Computed values

Crystal & Symmetry & System & Theory & Remark & Result \\
\hline
Hf$_{8}$Pd & I4/mmm & P = 3 GPa & r2SCAN+SOC & - & density of states within about 0.2 eV of the Fermi energy 1.317 states/eV per atom \\
TaNi2Si3 & P-4m2 & - & HISS & - & min. optical phonon freq. at Γ (imag. as negative) 135.4 cm-1 \\
LaAg$_{2}$Zn & R$\bar{3}$m & at the lattice parameters of SrAg$_{2}$Zn & LAK & - & density of states within about 0.2 eV of the Fermi energy 0.820 states/eV per atom; Fermi-surface average of v$_{F}$ 4.163 10⁵ m/s \\
NiW$_{3}$B$_{4}$ & Cm & strained +1.8% in shear between [100] and [010] & DFT-r2SCAN & without LO-TO splitting & ω$_{max}$(Γ) 763 cm-1 \\
Rb$_{3}$Cr$_{3}$Se$_{2}$S$_{4}$ & P1 & - & DFT-HSE06 & - & net spin moment 0.8 μB per atom \\
GaAl$_{3}$N$_{3}$P & P3m1 & - & DFT-HSE06 & - & density of states within about 0.2 eV of the Fermi energy 0.117 states/eV per atom \\
SrThBr$_{6}$ & C2/m & - & PET-MAD-S 1.6+D3(BJ) (machine-learned potential) & - & E$_{f}$ -2.3 eV atom⁻¹ \\
Pb$_{2}$GeSi$_{2}$ & R$\bar{3}$m & - & TPSS & doubtful: it includes the strain energy of another functional's geometry & E$_{f}$ 0.3 eV atom⁻¹ \\
ordered MoS$_{0.5}$Se$_{1.5}$ & C2/m & - & r2SCAN+D3(BJ) & - & avg. distance from S to its 3 NNs 2.406 Å \\
Ti$_{2}$PtPdGa$_{2}$ & P$\bar{6}$m2 & - & DFT-HSE06 & without LO-TO splitting & ω$_{max}$(Γ) 287 cm-1 \\
Ba$_{2}$ZrTiO$_{6}$ & Fm$\bar{3}$m & - & r2SCAN+D3(BJ)-ATM & doubtful: the cell and its end members may not have kept one structure & mixing enthalpy with respect to R3m BaTiO$_{3}$ and R3m BaZrO$_{3}$ -0.603 meV/atom \\
MgPdCuGe & F$\bar{4}$3m & - & DFT (LDA) & - & min. optical phonon freq. at Γ (imag. as negative) 102.7 cm-1 \\
KMgPCl$_{6}$ & P312 & - & DFT (LDA) & - & average electron effective mass 1.54 m0 \\
CsRbH$_{2}$I$_{4}$ & I422 & - & DFT-HSE06 & - & calculated E$_{g}$ (direct) 4.713 eV \\
NaCu$_{3}$O$_{2}$ & P2 & - & MACE-MPA-0 (machine-learned potential) & - & E$_{f}$ -0.7 eV atom⁻¹ \\
Li3Tl & Fm-3m & +1% biaxial strain in the (111) plane, other dimensions held & HISS & - & min. optical phonon freq. at Γ (imag. as negative) 177.3 cm-1 \\